Computed values

orthorhombic Be3CaO4 in Amm2, orthorhombic by PBE0@PBE -> calculated minimum vertical band gap 6.204 eV
rhombohedral Cd5ZnS6 in R3, rhombohedral, -3% isotropic strain within the (0001) plane by PBE0@PBE -> calculated minimum vertical band gap 2.886 eV
rhombohedral Mg2CaHgO4 in R3m, rhombohedral by DFT-LDA -> calculated minimum vertical band gap 1.526 eV
hexagonal ScAl3C3 in P6_3/mmc, hexagonal, +1% [0001] uniaxial strain, lateral dimensions fixed by HSE03 (remark: doubtful: the step to a band edge, which was taken from another method's bands, may not hold here) -> calculated minimum vertical band gap 2.172 eV